Calculated properties

Q: What does PBEsol on r²SCAN geometries give for the vanadium interstitial in cubic Mo3Si [#223] (remark: not checked against measurements)?
A: The dissolution energy of V, referenced to bulk V is 6.21 eV.

Q: What does LAK on r²SCAN geometries give for InSb (F-43m) with Te replacing 6.25% of the Sb atoms (9.0×10²⁰ cm⁻³) (without spin-orbit coupling, r2SCAN+rVV10 cell size and shape kept as before doping, periodically spaced neutral dopants) (remark: not checked against measurements; the sampled k-points may miss some valleys)?
A: The Fermi level relative to the conduction band minimum is 1.009 eV.

Task: estimate the r²SCAN on r²SCAN+rVV10 geometries result for an isolated HfO2(010) slab of 6 cation layers cleaved from the bulk polar orthorhombic Pmn21 phase (Miller indices referred to a 3.4 × 5.1 × 3.8 Å cell, 1 H2O adsorbed per 26 Å² surface cell on each side) (remark: not checked against measurements).
Answer: E − E_ref (ref.: bulk monoclinic P21/c with isolated H2O at 0 K) 233.9 meV per cation and bulk energy of the parent phase with respect to monoclinic P21/c bulk 125.0 meV per cation

Task: estimate the rev-vdW-DF2 result for adsorbed CH2CHCC on Al/Ru-terminated RuAl(110).
Answer: nearest surface Ru distance from adsorbate C 1.96 Å, nearest surface Al distance from adsorbate C 2.10 Å, maximum C–C bond distance in the adsorbate 1.46 Å and longest intra-adsorbate C-H bond length 1.14 Å

Task: estimate the DFT-r2SCAN result for a Ga atom (bonded to 4 O; 3.93 Å from the defect) at an O vacancy holding one H (charge -1; as H on metal; the missing O was bonded to 2 Ga and 1 Zn; nearest metals Ga at 1.5 Å, Ga at 1.6 Å, Zn at 2.0 Å, Ga at 3.5 Å and Zn at 3.5 Å) in amorphous 1:3:2 indium-gallium-zinc oxide (remark: such values missed their lab check; a learned potential made the glass; metals trap two of the electrons, and in HSE06 such forms are almost never as stable as charge +1).
Answer: C_Q(⁷¹Ga) 21.1 MHz and electric-field-gradient (EFG) asymmetry η 0.10

Task: estimate the r²SCAN+rVV10 result for the band of the rock of CH3 bonded to C (mixed with the C-C stretch of CH3 bonded to C; the highest in wavenumber of 3 such; one mode per cell) at the reacting site before the step O-SiH2(NHtBu)* + H2O → O-SiH2(OH)* + tBuNH2 (earlier: SiH2(NHtBu)2 binds at O-H and loses NHtBu as tBuNH2) on amorphous InGaZnO4 with 6.9 OH per nm² (1.2 nm² cell) (remark: one small patch, and a learned potential made the glass).
Answer: fraction of the band's vibrational character from the assigned motion 51 %

Q: What does r²SCAN+rVV10 give for a single magnesium atom on the (0001) face of hafnium (remark: this method missed its lab check on metal adatoms; the slab's magnetism may be an artefact)?
A: The adsorption energy referenced to the isolated gas-phase atom (negative if bound) is -2.235 eV.

Q: What does rev-vdW-DF2 give for an ordered monolayer of the carboxylic acid C13H10O2 (R-COOH → RCOO* + ½ H2, R = biphenyl-4-yl) on clean gold (111) surface (1-molecule cell, 3.43 molecules/nm²) (remark: this kind of calculation missed its lab check; such changes were mostly too negative; without the herringbone reconstruction)?
A: The work function shift ΔΦ on coating is -0.65 eV.

Task: estimate the DFT-r2SCAN result for the nitrogen–gallium complex (N_O–Ga_Al) in theta-Al2O3 (ground-state configuration in each charge state) (remark: not checked against measurements).
Answer: relaxation volume at charge -1, Fermi level at the top of the valence band 6.0 Å³, trace of the relaxation volume tensor for q = -1, EF at the CBM -1.2 Å³, slope of defect formation energy vs. (001) biaxial tensile strain, charge state -1, Fermi level at VBM -123 meV/% and formation energy strain slope, uniaxial tension ∥ [100], q = -1, EF − E_VBM = 0 -41 meV/%

Task: estimate the DFT-r2SCAN result for Ti on Si's site next to a vacancy of N in β-Si3N4 [P63/m] (charge +3, on the N site with 3 Si at 1.73 Å, atom: Ti with 4 N at 1.85 to 2.27 Å, part of the defect).
Answer: ground-state q_Bader(Ti) 2.01 e

Task: estimate the B3LYP-D4/C-PCM result for the aqueous cleavage of the Si-C bond of Si(OH)3-C6H5 (a cluster model of a low-k film, as made or after a plasma) by OH⁻ (3 further explicit waters, etchant at 1 mol/L, associative path) (remark: this method missed its lab check; B3LYP-D4 and ωB97M-V disagree, so the saddle may be misplaced).
Answer: ΔG at 25 °C from the lower to the upper of the two points defining the ωB97M-V barrier 150.6 kJ mol⁻¹

Task: estimate the RPBE on r²SCAN geometries result for the recoil ejection of SiH from the surface of hydrogen-terminated silicon (111) surface with one H on each topmost atom (kick 50° from the outward normal at a random open azimuth to the whole SiH group, which has 3 Si-Si bonds to the surface and whose Si lies 1.50 Å below the highest atom, 1.15 nm² cell at 0 K) (remark: the same calculation in r2SCAN missed its lab check on differences between elements' cohesive energies).
Answer: frozen-fragment dissociation energy for loss of neutral SiH 6.10 eV

Q: What does harmonic transition-state theory on RPBE//rev-vdW-DF2 give for the reaction Al(N(CH3)2)(acac)* → Al(N(CH3)2)* + acac* on Al/Cu-terminated η2-CuAl(001) (axes b < c < a) (acac: acetylacetonate)?
A: The log10 of the forward rate coefficient in s⁻¹ at 200 °C is -1.3, the log10 of the forward rate coefficient in s⁻¹ at 300 °C is 1.5, the log10 of the forward rate coefficient in s⁻¹ at 400 °C is 3.5 and the log10 of the backward rate constant in site⁻¹ s⁻¹ at 300 °C and unit coverages is 1.2.

Task: estimate the HSE06-D3(BJ)//r²SCAN+rVV10 result for the etch step *Ga + *SbH2 + HCl(g) → *Ga-Cl + SbH3(g) (HCl turning SbH2 into SbH3; once the site has reacted with 2 HCl) on clean (110) facet of GaSb (lateral cell size: 1.58 nm²) (remark: its k-points omit Γ, so the gap may be too wide).
Answer: computed gap between the highest occupied and lowest unoccupied levels of the thin slab before reaction, including surface states 1.66 eV, highest occupied level of the slab relative to the vacuum level before reaction -5.64 eV, lowest unoccupied level of the slab relative to the vacuum level before reaction -3.98 eV, computed E_LUMO − E_HOMO of the reacted thin slab (surface states counted, any gas product removed) 1.63 eV, vacuum-referenced energy of the slab's highest occupied state after reaction and desorption of any volatile product -5.86 eV and E_LUMO − E_vac of the slab (after the step, any gaseous product desorbed) -4.23 eV

Q: What does r²SCAN+rVV10 give for polar orthorhombic HfO2 whose cation sites are 6.25% Al and 6.25% Gd, with 3.12% of the O sites vacant to compensate (stress-free, single Hf28Al2Gd2O62 special quasirandom structure, lowest-barrier path found without constraints for polarization reversal in 32 formula units) (remark: the polar phase is strongly distorted; the saddle is unconfirmed; 4f levels left out)?
A: The volume per cation site (TS) is 33.36 Å³ and the computed energy band gap (at the transition state) is 4.24 eV.

Task: estimate the DLPNO-CCSD(T)/CBS//B3LYP-D4 plus ωB97M-V/SMD solvation result for the reaction in which H2O2 in water oxidizes the germanium–silicon bond of the SiGe model cluster GeH2(SiH3)-SiH3 (1 extra explicit H2O, 1 M etchant, multistep oxidation) (remark: this method missed its lab check).
Answer: ΔG of the reactant complex vs. separated reactants (25 °C) 27.5 kJ mol⁻¹, ΔG of TS1 for Si-O bond formation at 25 °C with respect to the separate reactants 151.7 kJ mol⁻¹, Gibbs energy of the uncleaved intermediate referenced to infinitely separated reactants at 25 °C 148.2 kJ mol⁻¹, Gibbs energy of the second transition state relative to the separated reactants (Ge-O forms, Ge-Si breaks and O-O breaks, 25 °C) 146.0 kJ/mol and free energy of the product complex with respect to the isolated reactants at 25 °C -405.1 kJ mol⁻¹